Calculated properties

AgCuAl2 (P3m1), In substituting for Al (next to 3 Ag and 9 Al), 1 in 18 / PBEsol / DOS near E_F (about ±0.4 eV): 0.304 states/eV per atom
Ni2AuIn (I-4m2), (100) surface, 3.8 Å film / r2SCAN / net spin moment: 0.29 μB per atom
Zr4IrPt7Ag4 (C2), far pair / r²SCAN+SOC (remark: doubtful: it includes the strain energy of another functional's geometry) / energy change ΔE on forming the pair from isolated defects: 0.038 eV
HfWRuC (P-6m2), neutral missing Ru atom (next to 6 Hf and 6 Ru), 32-atom cell, from the pure elements / MACE-MPA-0 (machine-learned potential) / formation enthalpy: 1.47 eV
LaAuAs, (11-20)-oriented slab, about 9 Å thick (on the ordered crystal's own axes), with Ag for the outermost Au / r2SCAN / calculated VBM–CBM gap: 0.00 eV
NbIrNi4 (F-43m), neutral Ni-on-Ir antisite, 24-atom cell, from the pure elements / r²SCAN+rVV10 / formation enthalpy: 0.67 eV
PtNiSb4 (P2/m) / HSE06 / calculated VBM–CBM gap: 0.00 eV
Ru2BiO6 (P-31m), neutral interstitial Bi, 27-atom cell, from the pure elements / SevenNet-0 (machine-learned potential) / formation enthalpy: 0.33 eV